DFT results

cubic Lu3O6Y (Ia-3) was studied in DFT (r2SCAN), where its net spin moment equals 0.0 μ_B/atom.

ZnBeS2 (Pmc21) (bands: hse06, direction: fastest, kelvin: 300, field: 100, length: 50) was studied in ensemble Monte Carlo (on r2SCAN's valleys corrected by HSE06) (remark: with couplings borrowed from higher states), where its peak electron drift velocity equals 1.28 10⁷ cm/s, its field strength at which the electron drift velocity rises to 90% of its maximum equals 120 kV/cm, its electron drift velocity reduction from E_peak to 2E_peak equals 9 %, its drift velocity of electrons in an electric field of 100 kV/cm equals 1.09 10⁷ cm/s, its average energy per electron in an electric field of 100 kV/cm equals 0.075 eV and its transient electron drift velocity averaged over the initial 50 nm at 100 kV/cm equals 1.05 10⁷ cm/s.

rhombohedral BrCdCl (R3m) (temperature: 300) was studied in r2SCAN+rVV10, where its lattice thermal conductivity along the most conductive direction at room temperature (BTE, r2SCAN) equals 2.72 W/m-K, its average lattice thermal conductivity κ_L at room temperature without isotope scattering (Boltzmann transport equation, r2SCAN) equals 2.09 W/m-K, its four-phonon contribution to the total scattering rate of heat-carrying phonons at room temperature (BTE, r2SCAN) equals 12.5 %, its phonon mean free path at 50% cumulative lattice thermal conductivity at room temperature (BTE, r2SCAN) equals 19.0 nm, its lattice thermal conductivity along the a axis at room temperature from the Boltzmann transport equation with r2SCAN equals 2.72 W/m-K and its κ_lat,b (300 K, BTE, r2SCAN) equals 2.72 W/m-K.

orthorhombic O6Pb2TiV (Ima2) was studied in r2SCAN+U, where its net spin moment equals 0.0 μ_B/atom.